First-principles data

formula & space group & functional & result & expt. \\
\hline
Bi$_2$O$_3$ (bismuth oxide) & #60 & r2SCAN shifted to the HSE06 gap & refractive index at 589 nm (along a) 2.47; refractive index at 589 nm (along b) 2.31; refractive index at 589 nm (along c) 2.45 & Bi2O3 (monoclinic, P21/c): refractive index = 2.45 (at 589 nm, only one index listed) \\
Ni$_3$La$_4$C$_5$ & #12 & r²SCAN & interband ε2 (0.5 eV) 59; interband ε2 (0.75 eV) 33; interband ε2 (1 eV) 25; interband ε2 (1.25 eV) 19; interband ε2 (1.5 eV) 17; interband ε2 (2 eV) 14 & - \\
Ir$_3$NiSc$_2$Si$_4$ & #115 & r²SCAN & mean Bader charge (Sc) 1.68 e; mean Bader charge (Ni) -0.28 e; mean Bader charge (Ir) -2.56 e; mean Bader charge (Si) 1.15 e & - \\
CoZnO$_3$ & #2 & r2SCAN+U & electron density of states mass 5.0 m_e; effective density of conduction states at 300 K 2.8e+20 per cm³; distance to the next conduction band of its spin 0.30 eV; hole mass 2.4 m_e; hole density of states mass 4.3 m_e; effective density of valence states at 300 K 2.2e+20 per cm³ & - \\